Al3AsGa3N5 (Pmm2) was studied in DFT-r2SCAN, where its volume equals 12 Å³/atom.